Simulation summary

crystal; case; functional; remark; change in defect formation energy at -2% biaxial strain in the (001) plane, most favorable orientation, charge state +1, Fermi level at the VBM [meV]; change in defect formation energy at +2% biaxial strain in the (001) plane, most favorable orientation, charge state +1, Fermi level at the VBM [meV]
diamond cubic silicon; Zn_Si–Fᵢ complex, lowest-energy configuration for each charge state; HSE06; "the spin is unsure; it may have changed its form; a charge isn't stable at this strain"; 280; -138